Calculations on a wurtzite Al0.67Sc0.33N(0001) thin-film capacitor with its top and bottom W(110) electrodes shorted together (8 cation planes thick, ordered alloy with zigzag chains of the rarer cation, bcc W strained to fit the film, abrupt single-domain model, with 1/3 N added for each outermost cation at its top interface, polarized away from the top interface, planes counted from the interface that the polarization points away from) with r2SCAN+rVV10 (remark: not checked against measurements) yield an average Bader charge of the cations in cation plane 1 of 2.20 e, an average Bader charge of the cations in cation plane 2 of 2.23 e, an average Bader charge of the cations in cation plane 3 of 2.22 e, an average Bader charge of the cations in cation plane 4 of 2.22 e, an average Bader charge of the cations in cation plane 5 of 2.22 e and an average Bader charge of the cations in cation plane 6 of 2.22 e.
Calculations on a short-circuited Au(001)/PbTiO3(001)/Au(001) capacitor with a tetragonal P4mm film (16-cation-plane film, TiO2-terminated at the bottom and PbO-terminated at the top, Au (fcc) strained to the film in-plane lattice, sharp interfaces, single domain, polarization up toward the top electrode, plane numbering starting at the interface the polarization points away from) with r2SCAN+rVV10 (remark: not checked against measurements; the electrode is strained by up to 5.7%) yield an average Bader charge of the cations in cation plane 1 of 2.26 e, an average Bader charge of the cations in cation plane 2 of 1.44 e, an average Bader charge of the cations in cation plane 3 of 2.31 e, an average Bader charge of the cations in cation plane 4 of 1.43 e, an average Bader charge of the cations in cation plane 5 of 2.31 e and an average Bader charge of the cations in cation plane 6 of 1.43 e.
Calculations on a shorted capacitor of wurtzite Zn0.67Mg0.33O (0001) between Ta(110) electrodes (8 cation planes thick, ordered alloy with zigzag chains of the rarer cation, bcc Ta strained to fit the film, single domain, planes counted from the interface that the polarization points away from) with r2SCAN+rVV10 (remark: not checked against measurements; an interface reacted) yield an average Bader charge of the cations in cation plane 1 of 0.87 e, an average Bader charge of the cations in cation plane 2 of 1.40 e, an average Bader charge of the cations in cation plane 3 of 1.40 e, an average Bader charge of the cations in cation plane 4 of 1.41 e, an average Bader charge of the cations in cation plane 5 of 1.41 e and an average Bader charge of the cations in cation plane 6 of 1.40 e.
With r2SCAN+rVV10, we obtain for a wurtzite Al0.75Y0.25N(0001) thin-film capacitor with its top and bottom Mo(110) electrodes shorted together (8 cation planes thick, ordered alloy with zigzag chains of the rarer cation, bcc Mo strained to fit the film, single domain, planes counted from the interface that the polarization points away from) (remark: not checked against measurements; the electrode is strained by up to 5.1%; an interface reacted) an average Bader charge of the cations in cation plane 1 of 2.25 e, an average Bader charge of the cations in cation plane 2 of 2.27 e, an average Bader charge of the cations in cation plane 3 of 2.28 e, an average Bader charge of the cations in cation plane 4 of 2.27 e, an average Bader charge of the cations in cation plane 5 of 2.28 e and an average Bader charge of the cations in cation plane 6 of 2.28 e.
With r2SCAN+rVV10, we obtain for a hexagonal wurtzite Ga0.67Sc0.33N(0001) slab between the Si-terminated (111) surfaces of two CoSi2 electrodes shorted together (8 cation planes thick, ordered alloy with zigzag chains of the rarer cation, fluorite-type CoSi2 strained to fit the film, abrupt single-domain model, planes counted from the interface that the polarization points away from) (remark: not checked against measurements) an average Bader charge of the cations in cation plane 1 of 1.67 e, an average Bader charge of the cations in cation plane 2 of 1.69 e, an average Bader charge of the cations in cation plane 3 of 1.69 e, an average Bader charge of the cations in cation plane 4 of 1.70 e, an average Bader charge of the cations in cation plane 5 of 1.70 e and an average Bader charge of the cations in cation plane 6 of 1.69 e.